Computed values

Ta2O2F3 (space group C2/c, No. 15), neutral F vacancy (VF) (site 1 of 2), periodic cell with 28 atoms; PBE (remark: doubtful); DOS within ~0.4 eV of EF 0.407 states/eV per atom
Pt2GeSi (space group Pmc21), (010) surface, 6.0 Å film; PET-OMat-S (machine-learned potential); surface energy σ 1.44 J/m2
tetragonal BaNi2As2 (space group I4/mmm), (101) surface, 3.8 Å film; PET-OMat-S (machine-learned potential); surface energy σ 0.55 J/m2
InGa2AlAs4 (space group Pm), Se substituting for As (next to 1 Al, 1 Ga and 2 In), 25% Se; PBEsol; a 7.096 Å; length of lattice vector b 4.060 Å; unit cell dimension c 7.213 Å; mean dopant-site bond length (CN = 4) 2.624 Å; ΔV/V (per-atom volumes) 2.794 %
Hf2Zr2N3 (space group R3m, No. 160), (0001) biaxial strain ε∥ = -0.8%, ordered-cell indexing; PBEsol (remark: doubtful); DOS within ~0.4 eV of EF 0.437 states/eV per atom
TaNb7N8 (space group Fmm2), neutral N vacancy (site 3 of 3), 32-atom cell; r2SCAN; mean radial shift ⟨Δr⟩ of the defect's first neighbours (negative if inward) 0.014 Å; displacement d_max of the most displaced host atom 0.021 Å
In3Ga2AlP6 (space group P3m1, No. 156), neutral P vacancy (VP) (site 5 of 6), periodic cell with 36 atoms; PBE (remark: doubtful: the moment doesn't fit the electron count, so bands are partly filled on this k-mesh); net spin magnetization integrated over the cell 0.863 Bohr magnetons; max. atomic spin moment ms 0.211 Bohr magnetons
tetragonal hafnium(IV) oxide, (100) face, 3.6-Å-thick slab; HSE06@PBE; ionization potential 7.38 eV